{"compound": "HfO2", "space_group": "Pca21", "system": "C on O's site, on the O site with 4 Hf neighbours at a mean 2.18 Å, net spin 1 μB at charge +5 and 0 μB at charge +4", "method": "DFT (r2SCAN)", "remark": "it has rearranged away from the named sites; one charge is never the lowest (negative U); an unsure charge correction; a lower structure may be missing; such values missed their lab check", "FWHM at 0 K of the luminescence from electron capture by a centre of charge +5 [eV]": 0.62}
{"compound": "Si3Ge in the P-4m2 structure with 4.17% Pb occupancy of the Si sublattice (1.5×10²¹ cm⁻³)", "system": "ordered alloy, neutral dopant supercell, mm2 site bonded to 2 Si and 2 Ge, cell not relaxed after doping (undoped r2SCAN lattice), no spin-orbit", "method": "DFT (r2SCAN)", "remark": "not checked against measurements; another form is close in energy, and other methods may prefer it", "calculated energy gap between the highest occupied and lowest unoccupied bands of the doped cell on the k-point mesh [eV]": 0.450}
{"compound": "interstitial H near the interface of HfO2 on In-terminated InAs(001)", "system": "7.1 Å into the InAs from interface 2, the lower cation-terminated (001) face of InAs against HfO2, bonded to 1 As at charge +1, bonded to 1 In at charge -1, Fermi level at the VBM of InAs, against H2 molecules", "method": "HISS", "remark": "one site in one model; its depth differs with its charge; not checked against measurements", "defect formation energy in charge state +1 [eV]": 0.28, "defect formation energy in charge state -1 [eV]": 2.42}
{"compound": "amorphous In-Ga-O with In:Ga = 1:5", "system": "O atom (neighbours Ga at 1.84 Å (which has 4 O), Ga at 1.85 Å (4 O), In at 2.19 Å (6 O)), defect-free, melt-quenched sample 8", "method": "HSE06 ΔSCF on r2SCAN geometries", "remark": "not checked against measurements; a learned potential made the glass", "ΔBE(O 1s) relative to the O mean in the defect-free film [eV]": -0.03}
{"compound": "zincblende SiGe", "system": "fluorine at an interstitial site neighboring a boron dopant on a silicon site, an ordered alloy, charge -1, spin 1/2, about C3v symmetry, nucleus: B with 1 F at 1.43 Å and 3 Ge at 2.14 Å, part of the defect, 3.63 Å from the atom with the most spin", "method": "DD-PBE0 on HSE06 geometries", "remark": "this charge is never the stable one; probably depends on the cell's size", "¹¹B Fermi contact term A_iso [MHz]": 1.85, "b(¹¹B) (A∥ = a + 2b) [MHz]": 0.80, "e²qQ/h for ¹¹B [MHz]": 0.97, "atomic spin population (Voronoi partitioning) [electrons]": 0.007}
{"compound": "MgZnO2", "space_group": "#26", "system": "lanthanum dopant on a zinc site, ordered alloy", "method": "r2SCAN with HSE06 band edges", "remark": "a further charge may be stable; this method missed its lab check", "upper limit of the stable charge-state range [e]": 1, "lowest stable charge state [e]": 0.00}
{"compound": "elementary step Cu(CH3N(CH2)CH2CH(CH3)O)* → Cu* + CH3N(CH2)CH2CH(CH3)O* on θ-CuAl2(101) with Al/Cu termination", "method": "rev-vdW-DF2", "remark": "this method missed its lab check; the surface itself rearranges; an earlier saddle may be higher", "barrier height from the adsorbed reactant to the transition state [eV]": 0.63}
{"compound": "8-formula-unit BaZrO3 perovskite supercell with 1 Mg substituted for Ba", "system": "stress-free, space group Amm2, pseudocubic axes a ≤ b ≤ c", "method": "DFT (PBEsol)", "remark": "not checked against measurements; includes local shifts around the defects", "average polar shift of Zr in the a direction [angstrom]": 0.000, "average polar shift of Zr in the b direction [angstrom]": 0.064, "average Zr polar off-centering along c [angstrom]": 0.064}